{"compound": "Li4HfTe4", "space_group": "P2/m", "method": "DFT (r2SCAN)", "magnetic moment [μ_B/atom]": 0.00}
{"compound": "CaTiGeO₅", "space_group": "No. 9", "method": "hybrid DFT (HSE06)", "magnetic moment [μ_B/atom]": 0.00}
{"compound": "NaC4N3", "space_group": "R-3c", "method": "DFT (r2SCAN)", "magnetic moment [μ_B/atom]": 0.00}
{"compound": "Ag₄CuI₄Br", "space_group": "No. 4", "method": "r2SCAN+rVV10", "magnetic moment [μ_B/atom]": 0.00}